Simulation summary

- Y3AsSe2 (space group C2/m): r²SCAN net moment 0.00 μB/atom
- NaSrTa2O6F (space group Imma), (011) surface: r²SCAN surface energy 1.23 J/m2
- cubic Zr3GaC4 (space group Pm-3m): linear response in PBEsol electron-phonon coupling λ 0.61
- tetragonal LiPdH (space group P4/mmm): r²SCAN density 6.35 g/cm³, cohesive energy 3.09 eV/atom, states at Fermi level 0.169 per eV per atom